a Ga dangling bond with N_3 back-bonding and an added H, near the SiO2-on-GaN(1-100) interface (distance from interface 2 into the GaN: 0.7 Å) was studied in DFT-r2SCAN (remark: one site in one model; this method missed its lab check), where its Ga–H interatomic distance, q = 0 equals 1.521 Å, its harmonic Ga-H bond-stretching frequency, q = 0 equals 2120 cm-1, its anharmonic Ga-H stretch wavenumber, charge state 0 equals 2061 cm-1, its harmonic ν̃(Ga–D) for defect charge 0 equals 1511 cm-1 and its anharmonic Ga–D stretching-mode wavenumber (q = 0) equals 1481 cm-1.